Calculated properties

(0001) surface of α-quartz SiO₂ bearing 9.7 geminal silanols per nm², band of the antisymmetric Si-O stretch of O bonded to two Si (one mode per cell) at the reacting site after the step O-H* + SiMe3(NMe2) → O-SiMe3* + HNMe2, in-plane cell area of 1.4 nm² by r2SCAN+rVV10 (remark: the product may have lower forms) => bond length averaged over the stretching bonds 1.641 angstrom, Cartesian IFC between the bonded atoms in the bond direction 23.2 eV/Å²
hydroxylated m-HfO₂(1̄11) with 2.3 terminal and 2.3 bridging OH groups per nm², band of the C-C stretch of CH3 bonded to C (2 modes per cell) at the reacting site after the step O-H* + GaEt3 → O-GaEt2* + C2H6, in-plane cell area of 1.3 nm² by rev-vdW-DF2 (remark: the product may have lower forms) => bond length averaged over the stretching bonds 1.534 angstrom
amorphous InGaZnO₄ surface carrying 6.9 × 10¹⁴ OH/cm², band of the Ga-O stretch of OH bonded to Ga (mixed with the bend of OH bonded to two Zn; the lower in wavenumber of 2 such; 2 modes per cell) at the reacting site before the step O-H* + HfCl4 → O-HfCl3* + HCl, in-plane cell area of 1.2 nm² by r2SCAN+rVV10 (remark: one small patch, and a learned potential made the glass) => bond length averaged over the stretching bonds 1.824 angstrom, Cartesian IFC between the bonded atoms in the bond direction 16.5 eV/Å², relative contribution of the named vibration to the band 49 %
clean Mo(110), band of the symmetric C-H stretch of CH3 bonded to C (one mode per cell) at the reacting site after the step Pt(MeCp)Me3 → Pt(MeCp)Me2* + Me*, in-plane cell area of 1.1 nm² by rev-vdW-DF2 (remark: other bonds also changed, which the equation doesn't show; the product may have lower forms) => bond length averaged over the stretching bonds 1.108 angstrom
β-Si3N4(0001) with 6.0 NH2 and 6.0 NH per nm², band of the symmetric N-H stretch of NH2 bonded to Hf (the higher in wavenumber of 2 such; one mode per cell) at the reacting site after the step N-H* + N-Hf(NH2)3* → (N)2Hf(NH2)2* + NH3 (earlier: HfCl4 binds at N-H and loses Cl as HCl, then NH3 replaces the grafted group's Cl with NH2, releasing HCl (three times)), 1.5 nm² cell by DFT (PBEsol) (remark: the product may have lower forms) => bond length averaged over the stretching bonds 1.022 angstrom
2×1-reconstructed (100) face of silicon with one hydrogen atom chemisorbed on every dimer atom, band of the symmetric C-H stretch of CH3 bonded to C (6 modes per cell) at the reacting site after the step Si-H* + Hf(NEt2)4 → Si-Hf(NEt2)3* + HNEt2, in-plane cell area of 1.2 nm² by rev-vdW-DF2 (remark: the product may have lower forms) => bond length averaged over the stretching bonds 1.103 angstrom
sphalerite-type ZnS(110) with a 2:1 mix of molecular and dissociated (SH + H) H₂S, totaling one molecule per surface Zn, band of the S-H stretch of weakly hydrogen-bonded SH bonded to Si and Zn (one mode per cell) at the reacting site after the step S-H* + SiMe3(NMe2) → S-SiMe3* + HNMe2, in-plane cell area of 1.2 nm² by r2SCAN+rVV10 (remark: the product may have lower forms) => bond length averaged over the stretching bonds 1.349 angstrom, Cartesian IFC between the bonded atoms in the bond direction 24.0 eV/Å², length of the H···S hydrogen bond 2.90 angstrom
clean Ru(0001), band of the Ru-O stretch of O bonded to C and Ru (2 modes per cell) at the reacting site after the step W(CO)6 → W(CO)5* + CO*, in-plane cell area of 1.0 nm² by rev-vdW-DF2 (remark: the product may have lower forms) => bond length averaged over the stretching bonds 2.202 angstrom
saturated AlN(101̄0) with one Al–NH₂ bond per topmost Al and one N–H bond per topmost N, band of the Hf-N stretch of NH bonded to Al and Hf (mixed with the Hf-N stretch of NH2 bonded to Hf; one mode per cell) at the reacting site before the step N-H* + N-Hf(NH2)3* → (N)2Hf(NH2)2* + NH3 (earlier: HfCl4 binds at N-H and loses Cl as HCl, then NH3 replaces the grafted group's Cl with NH2, releasing HCl (three times)), in-plane cell area of 0.9 nm² by r2SCAN+rVV10 => bond length averaged over the stretching bonds 2.041 angstrom, Cartesian IFC between the bonded atoms in the bond direction 15.8 eV/Å²
clean Si₀.₅Ge₀.₅(001)-(2×1) surface, band of the antisymmetric Si-H stretch of SiH2 bonded to two Si (one mode per cell) at the reacting site after the step Si2H6(g) → Si2H5* + H* (at the two atoms of one dimer (bare Si and bare Si)), in-plane cell area of 2.5 nm² by r2SCAN+rVV10 (remark: the product may have lower forms) => bond length averaged over the stretching bonds 1.489 angstrom, Cartesian IFC between the bonded atoms in the bond direction 16.4 eV/Å²
clean Cu(110), band of the symmetric N-C stretch of CH3 bonded to N (one mode per cell) at the reacting site after the step SiMe3(NMe2) → SiMe3* + NMe2*, in-plane cell area of 1.1 nm² by r2SCAN+rVV10 (remark: the product may have lower forms) => bond length averaged over the stretching bonds 1.462 angstrom, Cartesian IFC between the bonded atoms in the bond direction 18.6 eV/Å²
Ge(100)-p(2×2) (clean, buckled dimers), band of the C-H stretch of CH2 bonded to C and N (the higher in wavenumber of 2 such; one mode per cell) at the reacting site after the step Hf(NEtMe)4 → Hf(NEtMe)3* + NEtMe*, in-plane cell area of 1.3 nm² by r2SCAN+rVV10 (remark: the product may have lower forms) => bond length averaged over the stretching bonds 1.097 angstrom, Cartesian IFC between the bonded atoms in the bond direction 28.6 eV/Å²
hydroxylated (0001) surface of α-Al₂O₃ at a bridging OH coverage of 15.3 nm⁻², band of the antisymmetric N-C stretch of CH3 bonded to N (mixed with the bend of OH bonded to two Al; rock of CH3 bonded to N; one mode per cell) at the reacting site before the step O-H* + O-SiMe2(NMe2)* → (O)2SiMe2* + HNMe2 (earlier: SiMe2(NMe2)2 binds at O-H and loses NMe2 as HNMe2), in-plane cell area of 1.4 nm² by r2SCAN+rVV10 => bond length averaged over the stretching bonds 1.456 angstrom, Cartesian IFC between the bonded atoms in the bond direction 20.2 eV/Å², relative contribution of the named vibration to the band 51 %
clean Ir(111), band of the symmetric C-H stretch of CH3 bonded to Al (one mode per cell) at the reacting site before the step Cl* + AlMe2* → AlMe2Cl (earlier: AlMe2Cl monomer dissociates at its bond to Cl), in-plane cell area of 1.0 nm² by rev-vdW-DF2 => bond length averaged over the stretching bonds 1.103 angstrom
bare wurtzite-type ZnO(101̄0), band of the antisymmetric Hf-O stretch of O bonded to Hf and three Zn (mixed with the Zn-O stretch of O bonded to Hf and three Zn; one mode per cell) at the reacting site after the step HfCl4 → HfCl3* + Cl*, in-plane cell area of 1.3 nm² by DFT (PBEsol) (remark: the product may have lower forms) => bond length averaged over the stretching bonds 2.022 angstrom
InAs(110) (bare), band of the symmetric C-H stretch of CH3 bonded to N (one mode per cell) at the reacting site after the step SiMe3(NMe2) → SiMe3* + NMe2*, in-plane cell area of 1.6 nm² by DFT (PBEsol) (remark: the product may have lower forms) => bond length averaged over the stretching bonds 1.117 angstrom